Compound & Theory & Remark & Result & lab value \\
\hline
P-43n Ag3PO4(110) on Pbam PbZrO3(100) & r2SCAN+rVV10 with HSE06 band edges & - & VBO (Ag$_{3}$PO$_{4}$ relative to PbZrO$_{3}$) -0.544 eV; CBO (Ag$_{3}$PO$_{4}$ relative to PbZrO$_{3}$) -2.31 eV & - \\
P63mc GaN(10-10) on P63mc ZnO(10-10) & r2SCAN+rVV10 with HSE06 band edges & - & VBO (GaN relative to ZnO) 0.719 eV; CBO (GaN relative to ZnO) 1.40 eV & the interface of GaN with ZnO: valence band offset = 0.8 eV (GaN's edge is the higher, film, ZnO grown by plasma-enhanced MBE, XPS/UPS), conduction band offset = 0.8 eV (GaN's edge is the higher, film, ZnO grown by plasma-enhanced MBE, XPS/UPS) \\
F-43m ZnSe(111)A on P63/mmc InSe(0001) & r2SCAN+rVV10 with HSE06 band edges & - & VBO (ZnSe relative to InSe) 0.661 eV; CBO (ZnSe relative to InSe) 1.88 eV & - \\
cubic calcium fluoride (111)/rhombohedral RbHoS$_{2}$(0001) & r2SCAN+rVV10 with HSE06 band edges & 4f levels left out & VBO (CaF$_{2}$ relative to RbHoS$_{2}$) -6.64 eV; CBO (CaF$_{2}$ relative to RbHoS$_{2}$) -0.307 eV & - \\
cubic indium phosphide (110)/cubic zinc gallate (110) & r2SCAN+rVV10 with HSE06 band edges & - & VBO (InP relative to ZnGa$_{2}$O$_{4}$) 2.44 eV; CBO (InP relative to ZnGa$_{2}$O$_{4}$) -0.598 eV & - \\
Pnma LaRhO3(001) on P4mm BaTiO3(110) & r2SCAN+rVV10 with HSE06 band edges & - & VBO (LaRhO$_{3}$ relative to BaTiO$_{3}$) 1.36 eV; CBO (LaRhO$_{3}$ relative to BaTiO$_{3}$) 0.224 eV & - \\
cubic rubidium fluoride (100)/rhombohedral RbYS$_{2}$(11-20), lattice match 2 & r2SCAN+rVV10 with HSE06 band edges & - & VBO (RbF relative to RbYS$_{2}$) -3.88 eV; CBO (RbF relative to RbYS$_{2}$) 0.642 eV & - \\
F-43m CdS(110) on Pm-3m SrZrO3(110) & r2SCAN+rVV10 with HSE06 band edges & - & VBO (CdS relative to SrZrO$_{3}$) 1.53 eV; CBO (CdS relative to SrZrO$_{3}$) -1.21 eV & - \\
I4/mmm Bi2O2Se(101) on P21/m PbTi3O7(001) & r2SCAN+rVV10 with HSE06 band edges & - & VBO (Bi$_{2}$O$_{2}$Se relative to PbTi$_{3}$O$_{7}$) 0.497 eV; CBO (Bi$_{2}$O$_{2}$Se relative to PbTi$_{3}$O$_{7}$) -1.84 eV & - \\
I4/mmm SnF4(001) on F-43m CdTe(100) & r2SCAN+rVV10 with HSE06 band edges & - & VBO (SnF$_{4}$ relative to CdTe) -5.61 eV; CBO (SnF$_{4}$ relative to CdTe) -1.35 eV & - \\
cubic silicon(110)/cubic holmium oxide (110) & r2SCAN+rVV10 with HSE06 band edges & 4f levels left out & VBO (Si relative to Ho$_{2}$O$_{3}$) 3.51 eV; CBO (Si relative to Ho$_{2}$O$_{3}$) -0.908 eV & - \\
cubic calcium oxide (100)/trigonal aluminum arsenate (01-12) & r2SCAN+rVV10 with HSE06 band edges & - & VBO (CaO relative to AlAsO$_{4}$) 1.75 eV; CBO (CaO relative to AlAsO$_{4}$) 0.826 eV & - \\
hexagonal aluminum nitride (10-10)/monoclinic InGa$_{3}$N$_{4}$(010) [wurtzite (11-20)], lattice match 2 & r2SCAN+rVV10 with HSE06 band edges & - & VBO (AlN relative to InGa$_{3}$N$_{4}$) -0.862 eV; CBO (AlN relative to InGa$_{3}$N$_{4}$) 2.59 eV & - \\
cubic zinc selenide (110)/tetragonal AlGaAs$_{2}$(100) [zincblende (110)] & r2SCAN+rVV10 with HSE06 band edges & - & VBO (ZnSe relative to AlGaAs$_{2}$) -0.869 eV; CBO (ZnSe relative to AlGaAs$_{2}$) -0.277 eV & - \\
Fm-3m CdF2(110) on F-43m BeTe(110) & r2SCAN+rVV10 with HSE06 band edges & - & VBO (CdF$_{2}$ relative to BeTe) -4.43 eV; CBO (CdF$_{2}$ relative to BeTe) -1.59 eV & - \\
cubic strontium fluoride (111)/orthorhombic barium carbonate (100) & r2SCAN+rVV10 with HSE06 band edges & - & VBO (SrF$_{2}$ relative to BaCO$_{3}$) -2.40 eV; CBO (SrF$_{2}$ relative to BaCO$_{3}$) 0.409 eV & - \\
tetragonal barium peroxide (001)/cubic silicon(100) & r2SCAN+rVV10 with HSE06 band edges & - & VBO (BaO$_{2}$ relative to Si) -3.62 eV; CBO (BaO$_{2}$ relative to Si) -0.882 eV & - \\
hexagonal tungsten disulfide (0001)/cubic cadmium sulfide (111)A & r2SCAN+rVV10 with HSE06 band edges & - & VBO (WS$_{2}$ relative to CdS) 0.215 eV; CBO (WS$_{2}$ relative to CdS) -0.392 eV & - \\
cubic sodium chloride (100)/tetragonal praseodymium oxychloride (001) & r2SCAN+rVV10 with HSE06 band edges & 4f levels left out & VBO (NaCl relative to PrOCl) -0.660 eV; CBO (NaCl relative to PrOCl) 0.133 eV & - \\
cubic lithium fluoride (100)/cubic strontium zirconate (100), lattice match 3 & r2SCAN+rVV10 with HSE06 band edges & - & VBO (LiF relative to SrZrO$_{3}$) -3.40 eV; CBO (LiF relative to SrZrO$_{3}$) 3.60 eV & - \\
orthorhombic zinc orthostannate (001) [spinel (100)]/cubic barium stannate (110), lattice match 2 & r2SCAN+rVV10 with HSE06 band edges & - & VBO (Zn$_{2}$SnO$_{4}$ relative to BaSnO$_{3}$) 0.874 eV; CBO (Zn$_{2}$SnO$_{4}$ relative to BaSnO$_{3}$) 1.11 eV & - \\
hexagonal cadmium bromide (0001) [4H polytype]/trigonal titanium disulfide (0001) & r2SCAN+rVV10 with HSE06 band edges & - & VBO (CdBr$_{2}$ relative to TiS$_{2}$) -1.69 eV; CBO (CdBr$_{2}$ relative to TiS$_{2}$) 1.59 eV & - \\
cubic strontium oxide (100)/monoclinic lutetium niobate (010) & r2SCAN+rVV10 with HSE06 band edges & - & VBO (SrO relative to LuNbO$_{4}$) 1.15 eV; CBO (SrO relative to LuNbO$_{4}$) 0.720 eV & - \\
hexagonal cadmium sulfide (10-10)/tetragonal barium trisulfide (100) & r2SCAN+rVV10 with HSE06 band edges & - & VBO (CdS relative to BaS$_{3}$) -0.480 eV; CBO (CdS relative to BaS$_{3}$) -0.740 eV & - \\